{"formula": "bare Al(111)", "case": "C atom (in C2H4; bonded to 2 H and C, and to Al of the surface; one of 2 alike) of the adsorbed product of the step Et* → CH2=CH2* + H* (earlier: Et is adsorbed alone), coverage 0.91 per nm²", "xc": "RPBE ΔSCF on r2SCAN+rVV10 geometries", "remark": "its lab check passed, but had no case like this; the product may have lower forms", "C 1s core-level binding energy relative to E_F (calibrated against one experimental peak) [eV]": 283.16}
{"formula": "clean β-Si3N4(0001) surface", "case": "C atom (in C6H14NSi; bonded to 2 H and C, and to Si of the surface; C-C 1.54 Å, C-surface Si 1.89 Å) of reacted SiH3(NiPr2) (split into C6H14NSi (on N and Si), H (on Si) and 2 × H (on N)), areal coverage of 0.67 per square nanometer", "xc": "PBEsol ΔSCF on r2SCAN+rVV10 geometries", "remark": "its lab check passed, but had no case like this; the surface is metastable, as it has a lower form; other products may be lower", "C 1s core-level binding energy (CLBE, from the surface's pre-adsorption vacuum level, aligned to one measured peak) [eV]": 289.44}
{"formula": "bare Ge(100) slab with p(2×2) dimer buckling", "case": "C atom (bonded to 3 H and Al; one of 2 alike) of intact adsorbed AlMe3, areal coverage of 0.78 per square nanometer", "xc": "HSE06 ΔSCF on r2SCAN+rVV10 geometries", "remark": "its lab check passed, but had no case like this; at best metastable, as a reacted form is lower", "C 1s core-level binding energy (CLBE, from the surface's pre-adsorption vacuum level, aligned to one measured peak) [eV]": 288.30}
{"formula": "bare TiN (100) substrate", "case": "C atom (in C9H17N2Zr; bonded to 3 H and N; one of 4 alike) of the adsorbed product of the step ZrCp(NMe2)3 → Zr(C5H5)(NMe2)2* + NMe2*, areal coverage of 0.86 per square nanometer", "xc": "RPBE ΔSCF on r2SCAN+rVV10 geometries", "remark": "its lab check passed, but had no case like this; the program warned about the relaxation's electronic state; the product may have lower forms; the hole is probably overscreened in this small cell", "C 1s core-level binding energy relative to E_F (calibrated against one experimental peak) [eV]": 286.36}
{"formula": "amorphous SiO2 with 4.1 F atoms/nm²", "case": "C atom (bonded to 3 H and N; one of 4 alike) of intact adsorbed Mo(NtBu)2(NMe2)2, areal coverage of 0.69 per square nanometer", "xc": "HSE06 ΔSCF on r2SCAN+rVV10 geometries", "remark": "its lab check passed, but had no case like this; one small patch, and a learned potential made the glass; the surface is metastable, as it has a lower form", "C 1s core-level binding energy (CLBE, from the surface's pre-adsorption vacuum level, aligned to one measured peak) [eV]": 291.29}
{"formula": "(2×2)-O_hcp/Ru(0001) at θ_O = 0.25", "case": "C atom (bonded to 3 H and C; C-C 1.53 Å) of intact adsorbed ZnEt2, areal coverage of 0.57 per square nanometer", "xc": "RPBE ΔSCF on r2SCAN+rVV10 geometries", "remark": "its lab check passed, but had no case like this; at best metastable, as a reacted form is lower", "C 1s core-level binding energy relative to E_F (calibrated against one experimental peak) [eV]": 284.17}
{"formula": "hydroxylated hexagonal La2O3(0001) (10.0 OH/nm²)", "case": "C atom (in C3H9Si; bonded to 3 H and Si; one of 3 alike) of reacted SiMe3Cl (split into C3H9Si (on O) and Cl (on La)), areal coverage of 0.83 per square nanometer", "xc": "PBEsol ΔSCF on r2SCAN+rVV10 geometries", "remark": "its lab check passed, but had no case like this; one of several forms of this termination; the surface is metastable, as it has a lower form; other products may be lower; a little less sure, as it converged slowly", "C 1s core-level binding energy (CLBE, from the surface's pre-adsorption vacuum level, aligned to one measured peak) [eV]": 287.83}
{"formula": "Mo(110), with half a layer of O in threefold hollows (2×1)", "case": "C atom (in C3H8N; bonded to 3 H and C) of reacted Zr(NEtMe)4 (split into C9H24N3Zr (on Mo and O) and C3H8N (on Mo)), coverage 0.55 per nm²", "xc": "PBEsol ΔSCF on r2SCAN+rVV10 geometries", "remark": "its lab check passed, but had no case like this; other products may be lower", "C 1s core-level binding energy relative to E_F (calibrated against one experimental peak) [eV]": 284.69}
{"formula": "bare bixbyite In2O3(111)", "case": "C atom (bonded to H and 2 C; one of 3 alike) of intact adsorbed pyridine, coverage 0.56 per nm²", "xc": "PBEsol ΔSCF on r2SCAN+rVV10 geometries", "C 1s core-level binding energy (CLBE, from the surface's pre-adsorption vacuum level, aligned to one measured peak) [eV]": 290.81}
{"formula": "amorphous Ta2O5 surface at a coverage of 4.7 OH per nm²", "case": "C atom (in C2H6AlO; bonded to 3 H and C) of the adsorbed product of the step O-AlEt2* + H2O → O-AlEt(OH)* + C2H6 (earlier: AlEt3 monomer binds at O-H and loses Et as C2H6), areal coverage of 0.79 per square nanometer", "xc": "HSE06 ΔSCF on r2SCAN+rVV10 geometries", "remark": "its lab check passed, but had no case like this; one small patch, and a learned potential made the glass; the surface is metastable, as it has a lower form; the product may have lower forms", "C 1s core-level binding energy (CLBE, from the surface's pre-adsorption vacuum level, aligned to one measured peak) [eV]": 289.13}
{"formula": "hydroxylated monoclinic ZrO2(-111), with 4.5 bridging OH per nm²", "case": "C atom (bonded to O and 2 C, and to O of the surface) of intact adsorbed acetone, coverage 0.75 per nm²", "xc": "PBEsol ΔSCF on r2SCAN+rVV10 geometries", "remark": "its lab check passed, but had no case like this; a bond of the surface opens", "C 1s core-level binding energy (CLBE, from the surface's pre-adsorption vacuum level, aligned to one measured peak) [eV]": 292.45}
{"formula": "pristine monoclinic HfO2(001)", "case": "C atom (in C4H10Al; bonded to 2 H, C and Al, and to Hf of the surface) of reacted AlEt3 (split into C4H10Al (on Hf and O) and C2H5 (on Hf)), areal coverage of 0.95 per square nanometer", "xc": "HSE06 ΔSCF on r2SCAN+rVV10 geometries", "remark": "its lab check passed, but had no case like this; the surface is metastable, as it has a lower form; other products may be lower", "C 1s core-level binding energy (CLBE, from the surface's pre-adsorption vacuum level, aligned to one measured peak) [eV]": 288.91}
{"formula": "bare Si(100) slab with p(2×2) dimer buckling", "case": "C atom (bonded to 3 H and C) of intact adsorbed EtNH2, areal coverage of 0.85 per square nanometer", "xc": "HSE06 ΔSCF on r2SCAN+rVV10 geometries", "C 1s core-level binding energy (CLBE, from the surface's pre-adsorption vacuum level, aligned to one measured peak) [eV]": 290.86}
{"formula": "adsorbate-free Pt (111) facet", "case": "C atom (in C5MoO5; bonded to O, and to 3 Pt of the surface) of reacted Mo(CO)6 (split into C5MoO5 (on Pt) and CO (on Pt)), areal coverage of 0.94 per square nanometer", "xc": "PBEsol ΔSCF on r2SCAN+rVV10 geometries", "remark": "its lab check passed, but had no case like this; other products may be lower", "C 1s core-level binding energy relative to E_F (calibrated against one experimental peak) [eV]": 285.91}
{"formula": "clean (100) facet of the cubic polymorph of TaN (distorted structure)", "case": "C atom (bonded to 3 H and C; one of 4 alike) of intact adsorbed Si(OEt)4, areal coverage of 0.65 per square nanometer", "xc": "r2SCAN ΔSCF on r2SCAN+rVV10 geometries", "remark": "its lab check passed, but had no case like this; the thin slab distorts; the surface is metastable, as it has a lower form; the slab is probably too thin, so it may be 0.4 eV off; the hole is probably overscreened in this small cell", "C 1s core-level binding energy relative to E_F (calibrated against one experimental peak) [eV]": 286.04}
{"formula": "bare rutile TiO2(110)", "case": "C atom (in CHO2; bonded to H and 2 O) of reacted HCOOH (split into CHO2 (on Ti) and H (on O)), coverage 0.87 per nm²", "xc": "HSE06 ΔSCF on r2SCAN+rVV10 geometries", "remark": "other products may be lower; less sure, as electrons probably drifted into a level that the hole pulls down", "C 1s core-level binding energy (CLBE, from the surface's pre-adsorption vacuum level, aligned to one measured peak) [eV]": 294.88}